First-principles data

| crystal | system | functional | 8th to 10th shortest Fe–C interatomic distance [angstrom] | radial spring constant between iron and the 8th to 10th closest carbon atoms [eV/Å²] |
|---|---|---|---|---|
| cubic diamond (carbon) | interstitial Fe atom, charge +2 | r2SCAN | 1.97 | 11.9 |